Computed values

Q: What does r2SCAN+rVV10 give for ReAg<sub>2</sub>TlBr<sub>8</sub> (#10)?
A: The nearest neighbours (Re–Br) is 2.51 Å, the nearest neighbours (Ag–Br) is 2.76 Å and the nearest neighbours (Tl–Br) is 2.94 Å.

Task: estimate the r2SCAN result for ZrHfCSb (#187).
Answer: states at Fermi level with spin-orbit coupling 0.46 per eV per atom

Task: estimate the r2SCAN result for Pt<sub>3</sub>Hf<sub>3</sub>Mg<sub>2</sub> (#193).
Answer: plasma frequency 3.32 eV, rms Fermi velocity 3.87 ×10⁵ m/s, resistivity times mean free path 17.9 ×10⁻¹⁶ Ω m², lowest plasma frequency 3.26 eV, highest plasma frequency 3.44 eV and resistivity times mean free path along best axis 15.8 ×10⁻¹⁶ Ω m²

Task: estimate the r2SCAN result for Ni3Ge2 (Cmcm).
Answer: volume 12.8 Å³/atom

Q: What does r2SCAN give for Sn<sub>2</sub>PtRhSr (#129)?
A: The energy of formation is -0.80 eV/atom.

Q: What does r2SCAN shifted to the HSE06 gap give for Na2AgCuF6 (P21/c)?
A: The refractive index at 589 nm (along b) is 0.37, the refractive index at 589 nm (at 15° from a) is 0.57 and the refractive index at 589 nm (at 19° from c) is 0.93.

Task: estimate the r2SCAN result for Hf6Rh5Ir (Immm).
Answer: states at Fermi level with spin-orbit coupling 0.73 per eV per atom and cohesive energy with spin-orbit coupling 6.64 eV/atom

Task: estimate the r2SCAN result for Nb<sub>3</sub>ZnBa<sub>4</sub>O<sub>12</sub> (#229).
Answer: field gradient's asymmetry (Nb) 0.00, quadrupole coupling size (Nb) 95.5 MHz and highest NQR line (Nb) 15.9 MHz